DFT results

beta-Ga2O3 in C2/m, Li on Ga's site next to Zn on Ga's site, charge 0, spin 1/2, on the Ga site with 4 O at a mean 1.84 Å and the Ga site with 4 O at a mean 1.84 Å, about C1 symmetry, nucleus: Ga with 6 O at 1.96 to 2.09 Å, 3.28 Å from the atom with the most spin by DD-PBE0 on HSE06 geometries (remark: the sign means little, as η is near 1) → ⁶⁹Ga quadrupole coupling constant -13.5 MHz